Computed values

r2SCAN run on WMo(311) surface (space group Fd-3m, cubic) finished: surface energy = 3.65 J/m²
r2SCAN run on La6MoO12 (space group R-3, rhombohedral) finished: energy of formation = -3.44 eV per atom
r2SCAN run on ScPdGa (space group Pnma, orthorhombic) finished: volume = 17.2 Å³ per atom
r2SCAN+rVV10 run on SnSbTe3(001) surface (space group P2_1/m, monoclinic) finished: surface energy = 0.18 J/m²
r2SCAN run on SrGaAlSe4 (space group P4/nbm), (100) surface finished: ionization potential = 6.35 eV
r2SCAN+rVV10 run on Sb2SiTe4(0001) surface (space group R-3m, rhombohedral) finished: surface energy = 0.16 J/m²
r2SCAN run on K2HoWO4(PO4) (space group Ibca, orthorhombic) finished: bulk modulus = 60 GPa
r2SCAN run on Sc2AgSe (space group Cmcm), (010) surface finished: work function = 3.36 eV